Simulation summary

Within harmonic transition-state theory on optB88-vdW//rev-vdW-DF2, WCl<sub>6</sub>* → WCl<sub>5</sub>* + Cl* over Si-terminated tetragonal WSi<sub>2</sub>(112) in the presence of 4.8 CH<sub>3</sub> per nm² (1.24 nm² cell) (remark: the same calculation in rev-vdW-DF2 missed its lab check on clean surfaces' barriers; the barrier may be too high, as the path starts above the reactants' lowest state; the layer rearranges into a higher form than its reference, and a lower one may exist; any barrier to entering the layer is left out) is found to have a log10 of the reactive sticking coefficient at 300 °C, neglecting site blocking by the layer of -0.1.
Within harmonic transition-state theory on r²SCAN+rVV10//rev-vdW-DF2, the reaction Al(CH3CH(CH2)CH3)3* → Al(CH3CH(CH2)CH3)2* + CH3CH(CH2)CH3* on Al-terminated θ-CuAl2(001) precovered with 5.5 I per nm² (1.83 nm² cell) (remark: the same calculation in rev-vdW-DF2 missed its lab check on clean surfaces' barriers; the surface itself rearranges; the layer rearranges into a higher form than its reference, and a lower one may exist; the search may have missed a lower arrangement of the layer; only an estimate, as no saddle converged; may be too fast, as any rise to the separated fragments isn't counted) is found to have a log10 of the reactive sticking coefficient at 300 °C, neglecting site blocking by the layer of -8.9.
NH<sub>3</sub>(ads) → NH<sub>2</sub>(ads) + H(ads) on NbSi<sub>2</sub>(10-12) (Si termination, N precoverage 5.9 nm⁻²) (1.53 nm² cell) was studied in harmonic transition-state theory on RPBE//rev-vdW-DF2 (remark: the layer has a lower arrangement that the search missed; the surface itself rearranges; counts from the reactant's rearranged layer; the top may be too high, as its layer is in a higher form than the reactant's; any barrier to entering the layer is left out), where its log10 of the reactive sticking coefficient at 300 °C, neglecting site blocking by the layer equals -7.9.
Within harmonic transition-state theory on rev-vdW-DF2, the dissociation of adsorbed H<sub>2</sub>O<sub>2</sub> into adsorbed OOH and H on PF<sub>3</sub>-precovered Rh(111) (3.0 PF<sub>3</sub> per nm²) (1.01 nm² cell) (remark: this method missed its lab check on clean surfaces' barriers; any barrier to entering the layer is left out; only an estimate, as no saddle converged; further bonds break past the saddle) is found to have a log10 of the reactive sticking coefficient at 300 °C, neglecting site blocking by the layer of -0.5.
the reaction (CH3)2NNH2* → CH3N(CH2)NH2* + H* on Ru(0001) precovered with 11.8 F per nm² (1.02 nm² cell) was studied in harmonic transition-state theory on r²SCAN+rVV10//rev-vdW-DF2 (remark: the same calculation in rev-vdW-DF2 missed its lab check on clean surfaces' barriers; the barrier may be too high, as the path starts above the reactants' lowest state; any barrier to entering the layer is left out; may be too fast, as any rise to the separated fragments isn't counted), where its log10 of the reactive sticking coefficient at 300 °C, neglecting site blocking by the layer equals 0.0.
Within harmonic transition-state theory on r²SCAN+rVV10//rev-vdW-DF2, the dissociation of adsorbed SiH<sub>3</sub>Cl into adsorbed SiH<sub>2</sub>Cl and adsorbed H on the Si-terminated (011) surface of IrSi (b < a < c setting) precovered with 10.2 F per nm² (1.57 nm² cell) (remark: the same calculation in rev-vdW-DF2 missed its lab check on clean surfaces' barriers; the layer has a lower arrangement that the search missed; the saddle has no imaginary mode on a rigid slab; the surface itself rearranges; counts from the reactant's rearranged layer; the top may be too high, as its layer is in a higher form than the reactant's; the search may have missed a lower arrangement of the layer; may include a further rebuilding of the surface; any barrier to entering the layer is left out; DFT didn't follow the whole path; may be too fast, as any rise to the separated fragments isn't counted) is found to have a log10 of the reactive sticking coefficient at 300 °C, neglecting site blocking by the layer of -0.3.
the reaction Mo(CO)6* → Mo(CO)5* + CO* on Si-terminated tetragonal MoSi2(112) precovered with 4.8 H per nm² (1.65 nm² surface supercell) was studied in harmonic transition-state theory on optB88-vdW//rev-vdW-DF2 (remark: the same calculation in rev-vdW-DF2 missed its lab check on clean surfaces' barriers; any barrier to entering the layer is left out; may be too fast, as any rise to the separated fragments isn't counted), where its log10 of the reactive sticking coefficient at 300 °C, neglecting site blocking by the layer equals -6.7.
the reaction chd* → cyclo[CH2CHCHCHCHCH]* + H* on Ir(111) precovered with 1.9 (MeCp) per nm² (1.61 nm² cell, chd: 1,3-cyclohexadiene) was studied in harmonic transition-state theory on optB88-vdW//rev-vdW-DF2 (remark: the same calculation in rev-vdW-DF2 missed its lab check on clean surfaces' barriers; any barrier to entering the layer is left out; may be too fast, as any rise to the separated fragments isn't counted), where its log10 of the reactive sticking coefficient at 300 °C, neglecting site blocking by the layer equals 0.0.
the reaction Al(CH3CH(CH2)CH3)3* → Al(CH3CH(CH2)CH3)2* + CH3CH(CH2)CH3* on Al-terminated RuAl(100) precovered with 1.9 acac per nm² (1.61 nm² cell, acac: acetylacetonate) was studied in harmonic transition-state theory on optB88-vdW//rev-vdW-DF2 (remark: the same calculation in rev-vdW-DF2 missed its lab check on clean surfaces' barriers; the barrier may be too high, as the path starts above the reactants' lowest state; any barrier to entering the layer is left out; only an estimate, as no saddle converged; may be too fast, as any rise to the separated fragments isn't counted), where its log10 of the reactive sticking coefficient at 300 °C, neglecting site blocking by the layer equals -0.1.
the reaction chd* → cyclo[CH<sub>2</sub>CHCHCHCHCH]* + H* on Mo(110) precovered with 10.7 O per nm² (1.12 nm² cell, chd: 1,3-cyclohexadiene) was studied in harmonic transition-state theory on RPBE//rev-vdW-DF2 (remark: the layer has a lower arrangement that the search missed; the layer rearranges into a higher form than its reference, and a lower one may exist; any barrier to entering the layer is left out; may be too fast, as any rise to the separated fragments isn't counted), where its log10 of the reactive sticking coefficient at 300 °C, neglecting site blocking by the layer equals -7.8.
the reaction Pt(CH3)3(Cp)* → Pt(CH3)2(Cp)* + CH3* on Pt(111) was studied in harmonic transition-state theory on RPBE//rev-vdW-DF2, where its log10 of the reactive sticking probability at 300 °C equals -18.1.
Ta(CH<sub>3</sub>)<sub>3</sub>Cl<sub>2</sub>* scission to Ta(CH<sub>3</sub>)<sub>3</sub>Cl* + Cl* on Al-terminated Al<sub>3</sub>Ta (110) precovered by 7.2 Cl nm⁻² (1.4 nm² cell) was studied in harmonic transition-state theory on RPBE//rev-vdW-DF2 (remark: the layer has a lower arrangement that the search missed; the barrier may be far too high, as the path may not begin at the reactant's lowest pose; the surface itself rearranges; counts from the reactant's rearranged layer; may include a further rebuilding of the surface; only an estimate, as no saddle converged; may be too fast, as any rise to the separated fragments isn't counted), where its log10 of the reactive sticking coefficient at 300 °C, neglecting site blocking by the layer equals -18.2.
Within harmonic transition-state theory on r²SCAN+rVV10//rev-vdW-DF2, the reaction SiH3N(CH3)2* → N(CH3)2* + SiH3* on Co/Si-terminated CoSi(100) precovered with 3.4 N(CH3)2 per nm² (1.17 nm² cell) (remark: the same calculation in rev-vdW-DF2 missed its lab check on clean surfaces' barriers; the barrier may be too high, as the path starts above the reactants' lowest state; the slab's lower magnetic state isn't used; may be too fast, as any rise to the separated fragments isn't counted) is found to have a log10 of the reactive sticking coefficient at 300 °C, neglecting site blocking by the layer of -7.0.
Within harmonic transition-state theory on RPBE//rev-vdW-DF2, the decomposition of adsorbed TiF<sub>4</sub> to adsorbed TiF<sub>3</sub> and adsorbed F on silicon-terminated C54 TiSi<sub>2</sub>(111) with 17.6 preadsorbed hydrogen atoms per square nanometer (1.36 nm² cell) (remark: the layer has a lower arrangement that the search missed; the surface itself rearranges; the layer rearranges into a higher form than its reference, and a lower one may exist; the search may have missed a lower arrangement of the layer; may include a further rebuilding of the surface; may be too fast, as any rise to the separated fragments isn't counted) is found to have a log10 of the reactive sticking coefficient at 300 °C, neglecting site blocking by the layer of -16.2.
Within harmonic transition-state theory on optB88-vdW//rev-vdW-DF2, the dissociation of adsorbed AlH(CH<sub>3</sub>)<sub>2</sub> into adsorbed Al(CH<sub>3</sub>)<sub>2</sub> and H on CH<sub>3</sub>-precovered Al/Co-terminated CoAl(110) (6.6 CH<sub>3</sub>/nm²) (0.91 nm² cell) (remark: the same calculation in rev-vdW-DF2 missed its lab check on clean surfaces' barriers) is found to have a log10 of the reactive sticking coefficient at 300 °C, neglecting site blocking by the layer of 0.0.
the reaction SiCl4* → SiCl3* + Cl* on Ni-terminated δ-Ni2Si(100) (axes b < a < c) precovered with 2.9 PF3 per nm² (1.05 nm² cell) was studied in harmonic transition-state theory on RPBE//rev-vdW-DF2 (remark: the layer rearranges into a higher form than its reference, and a lower one may exist; any barrier to entering the layer is left out; the saddle is mainly another motion than the bond's breaking), where its log10 of the reactive sticking coefficient at 300 °C, neglecting site blocking by the layer equals -16.6.